Calculated properties

TiTaNbN3 in Imm2 (+3.6% shear strain between [010] and [100]) was studied in PBEsol, where its density of electronic states g(E) within roughly 0.2 eV on either side of the Fermi level equals 0.424 states/eV per atom, its E(ε) − E(0) equals 4.897 meV per atom and its shearing stress equals 4.253 GPa.

Within PBEsol, Y2Mn2O7 in Fd-3m, No. 227 (AFM, alternating (001) planes) is found to have a largest on-site spin moment of 2.699 μB and an energy relative to the FM-initialized state of -3.74 meV per Mn atom.

Within r2SCAN, MgFe3Se4 in P-4m2, No. 115 (FM) (remark: doubtful: it includes the strain energy of another functional's geometry) is found to have a formation enthalpy of -0.32 eV atom⁻¹.

PbSnTi2O6 in P4/mmm (on the lattice of PbSnZr2O6) was studied in PBE (remark: doubtful), where its harmonic mean of the directional hole effective masses equals 0.495 m₀.

Within r2SCAN, MgCd2CuS4 in P3m1, No. 156 is found to have a volumetric mass density of 4.046 g cm⁻³, an average distance from each atom to its closest neighbor of 2.426 Å, a unit-cell parameter a of 4.007 Å, a c of 13.02 Å and an average of the 4 shortest interatomic distances from the Cu site of 2.353 Å.

Within PBE, SnSi3O8 in C2 (+2% biaxial strain in the (001) plane) is found to have a maximum first-shell Si–neighbour separation r_max of 1.641 Å and an ε_zz (z normal to the (001) plane) of -0.120 %.

HfPtSe4 in C2/m, No. 12 (ε_biax = -2.4% in the (100) plane, all other strains zero) was studied in r2SCAN+D3(BJ), where its density of electronic states g(E) within roughly 0.2 eV on either side of the Fermi level equals 0.069 states/eV per atom, its E(ε) − E(0) equals 12.51 meV per atom and its mean in-plane stress σ_∥ (positive = tensile) equals -3.561 GPa.

Zr3Ge3N8 in R3, No. 146 (biaxially strained by +1% in the (0001) plane) was studied in r2SCAN, where its E(ε) − E(0) equals 1.149 meV per atom and its mean in-plane stress σ_∥ (positive = tensile) equals 1.655 GPa.

Li4Cl3Br in C2/m (-1.5% biaxial strain in the (001) plane) was studied in MACE-MPA-0 (machine-learned potential), where its E(ε) − E(0) equals 1.706 meV per atom and its mean in-plane stress σ_∥ (positive = tensile) equals -1.020 GPa.

SrCaHf2O6 in P4/mmm was studied in PBE, where its formation enthalpy equals -3.32 eV atom⁻¹.

Cu3BrI2 in Cm, No. 8 (Cm configuration) was studied in vdW-DF, where its effective mass of electrons equals 0.19 m₀.

Cu5CoO4 in Aea2 was studied in PBE+U, where its unit-cell parameter a equals 4.709 Å, its b-axis length equals 10.29 Å and its c equals 10.31 Å.